Calculations on AlNbO3 (P-6m2, No. 187) with r²SCAN+rVV10 with independent particles and HSE06's gap yield a spread of the onset of absorption between polarisations of 0.24 eV, an electronic permittivity by independent particles of 6.98, a limiting solar efficiency of a film 500 nm thick of 8.1 % and an absorption coefficient at 589 nm of 0.00 per μm.